Computed values

[LDA] 4H-SnS2, nanosheet, layer count 1: ionization energy = 6.87 eV [experimental value: SnS2 (P-3m1): ionisation energy 6.44 eV (single crystal, 300 K, slight surface contamination, possible band bending, XPS)]
[r2SCAN] Mg2Sn2As3 (No. 160), (11-20) surface plane, 4.0 Å slab (remark: doubtful: it includes the strain energy of another functional's geometry): surface formation energy = 0.43 J/m^2
[LDA (VWN)] 2H-WTe2, nanosheet, 2-layer slab: calculated min. direct gap = 1.036 eV
[MACE-MPA-0 (machine-learned potential)] Al2Cu (No. 164), substitutional tin on the aluminum site (Sn(Al)), on 1 of 18 sublattice sites: substitutional energy = 0.77 eV
[PBEsol] NbCo2 (No. 166), substitutional nickel on the cobalt site (Ni(Co)) (site 2 of 2), 6.25% Ni doping, +0.5% biaxial strain in the (111) plane: density of states within about 0.4 eV of the Fermi energy = 1.511 states/eV per atom
[PBE] ordered PdTe0.5Se1.5 (No. 4), (100) surface plane, 12.1 Å slab: surface formation energy = 0.39 J/m^2
[PBEsol] TaN (No. 164), substitutional fluorine on the nitrogen site (F(N)), -1.5% biaxial strain in the (0001) plane, 1/18 doping: density of states within about 0.4 eV of the Fermi energy = 0.280 states/eV per atom
[PBE] Rb3CuO2 (No. 14), substitutional cesium on the rubidium site (Cs(Rb)) (site 2 of 3), on 1 of 12 sublattice sites (remark: doubtful: it includes the strain energy of another functional's geometry): substitutional energy = 0.09 eV
[PBE] Sr2Pb3 (No. 127), (100) surface plane, 8.4 Å slab: density of states within about 0.2 eV of the Fermi energy = 0.734 states/eV per atom
[PBE] C49 TiSi2, (001) surface plane, 7.1 Å slab (remark: doubtful: it includes the strain energy of another functional's geometry): surface formation energy = 1.60 J/m^2
[LDA] ordered NiGe0.5Si0.5 (No. 4), (100) surface plane, 9.2 Å slab (remark: doubtful: it includes the strain energy of another functional's geometry): surface formation energy = 0.87 J/m^2
[PBEsol] Mg2PtSi (No. 194), neutral platinum-on-silicon antisite (Pt(Si)), pure-element reservoirs, 32-atom supercell (remark: doubtful: it includes the strain energy of another functional's geometry): defect formation enthalpy ΔHf = 0.01 eV
[r2SCAN] ZrMoS4 (No. 187), substitutional titanium on the zirconium site (Ti(Zr)), on 1 of 4 sublattice sites: density of states within about 0.4 eV of the Fermi energy = 0.157 states/eV per atom
[optB88-vdW] L12 TaIr3 (Pm-3m), (111) surface, 6.8 Å film: WF = 4.95 eV
[PBEsol] Li4La4SiGe5 (No. 8): mixing enthalpy with respect to Cmcm Li2La2Ge3 and Cmcm Li2La2Si3 = -5.166 meV per atom
[PBEsol] B2 RbCl, (110) surface plane, 8.2 Å slab: surface formation energy = 0.19 J/m^2
[PET-OMat-S (machine-learned potential)] TaWMo3P5 (No. 156): G_VRH = 138.7 GPa, Young's modulus (Voigt–Reuss–Hill average) = 341.4 GPa, c11 = 325.5 GPa, c12 = 111.6 GPa, c13 = 145.2 GPa, c33 = 502.2 GPa
[r2SCAN] Ge2BiSbS5 (No. 8): average distance from Sb to its 6 nearest neighbors = 2.776 angstrom, average distance from Bi to its 6 nearest neighbors = 2.840 angstrom
[r2SCAN] TaNbCN (No. 156): density of states within about 0.2 eV of the Fermi energy = 0.394 states/eV per atom, mean magnitude of the group velocity on the Fermi surface = 4.537 10⁵ m/s
[PBE] GeSi5C5Sn (No. 8), neutral vacancy on the silicon sublattice (V(Si)) (site 5 of 5), pure-element reservoirs, 36-atom supercell (remark: doubtful: it includes the strain energy of another functional's geometry): defect formation enthalpy ΔHf = -0.85 eV
[PW91] L11 NiCu (R-3m): magnetic moment per atom = 0.08 μB/atom
[MACE-MPA-0 (machine-learned potential)] Ba2NaAgCu2O4 (P-1): E_f = -1.50 eV atom⁻¹
[HSEsol] SrSc2ZrO6 (Pmc21): calculated largest gap near EF = 5.185 eV, calculated ε(lowest unoccupied) − ε(highest occupied) = 5.185 eV
[PBE] Ge2Si (No. 156), neutral vacancy on the silicon sublattice (V(Si)) (site 4 of 4), 36-atom simulation cell: average outward displacement of the defect's nearest neighbors = -0.233 angstrom, largest host-atom relaxation distance = 0.327 angstrom
[PBEsol] In2GaPAs2 (No. 44), (010) surface plane, 6.2 Å slab: mean nearest-neighbour distance = 2.517 angstrom, vertical distance between the film's topmost and bottommost nuclei = 4.830 angstrom, shortest interatomic distance = 2.405 angstrom
[r2SCAN] ordered Ta0.5Nb0.5N (No. 44): density of states within about 0.4 eV of the Fermi energy = 0.064 states/eV per atom
[r²SCAN+D3(BJ)] CdGeBr6 (No. 146), nanosheet, layer count 1: electron affinity = 5.38 eV
[LDA (VWN)] RhCo (No. 166), (11-20) surface plane, 7.9 Å slab: magnetic moment per atom = 1.15 μB/atom
[r2SCAN] NiCuZn2 (No. 47), (110) surface plane, 6.3 Å slab: calculated band-gap energy = 0.00 eV
[PBE] ZnSnO3 (C2/m) (remark: doubtful): static dielectric constant κ = 14.4
[PBE0@PBE] ZrSiN2O (No. 8): calculated band-gap energy = 5.05 eV
[PBEsol] InGaAlP3 (No. 156): volume per atom = 21.9 Å³ per atom